- monoclinic MnVO4 in P2_1/c, ε_biax = +1.6% in the (010) plane: PBE longest O–neighbour distance in the first coordination sphere 1.985 angstrom, strain along the (010) plane normal -2.105 %
- orthorhombic disilicon dinitride oxide in Cmc2_1, ε_biax = +2.4% in the (010) plane: PBEsol longest O–neighbour distance in the first coordination sphere 1.647 angstrom, strain along the (010) plane normal -1.202 %